[HSE06] ordered PbZnSe1.5Te0.5 in C2, #5: E_f = -0.5 eV atom⁻¹
[r²SCAN] PbO2 in Pnnm: E_f = -1.0 eV atom⁻¹; vs lab value: PbO2 (tetragonal, P42/mnm): formation enthalpy = -276.6 kJ/mol, or -0.9556 eV/atom (293 K)
[MEAM (force field)] L12 CrNi3 in Pm-3m, #221, +2% uniaxial strain along [001], other dimensions held: total energy per atom referenced to zero strain = 3.319 meV/atom, σ (uniaxial, tension positive) = 4.709 GPa
[HSE06] Cu2CdSiS4 in Pmn21, at 7.5 GPa: calculated min. direct gap = 2.643 eV; vs lab value: Cu2CdSiS4 (orthorhombic, Pmn21) at ambient pressure: band gap = 2.45 eV
[PBEsol] titanium niobium gallium nitride Ti3NbGa2N2 in P3m1, #156: mean density of states in a window of roughly ±0.2 eV centred on EF = 0.485 states/eV per atom
[HSE12] ZnSiAs2 in R3m, -2% biaxial strain in the (11-20) plane: total energy per atom referenced to zero strain = 7.546 meV/atom, average in-plane normal stress (+ tensile, − compressive) = -2.835 GPa
[HSE06] EuMg2Au in Cmcm: E_f = -0.5 eV atom⁻¹
[HSE06] yttrium lutetium aluminum oxide Y2LuAlO in P4/mmm, #123, at 15 GPa: minimum optical phonon frequency ω_min at the Γ point (imaginary modes negative) = 138.6 cm⁻¹
[r²SCAN] Pd-Pt-Ag compound PdPt5Ag2 in Immm, #71: unit-cell parameter a = 5.534 Å, unit-cell parameter b = 5.553 Å, c = 8.112 Å, mass density = 17.29 g cm⁻³, mean distance to the closest neighbouring atom = 2.767 Å, minimum distance from Ag to its nearest neighbors = 2.767 Å
[LDA] ordered Cs0.5Rb0.5MgBi in P4mm, #99 (remark: without LO-TO splitting): highest Γ-point phonon frequency = 253 cm⁻¹
[LDA] Cu5Ge in R32: E_f = 0.0 eV atom⁻¹
[r²SCAN] CuCdGaTe3 in Cm (remark: without LO-TO splitting): highest Γ-point phonon frequency = 213 cm⁻¹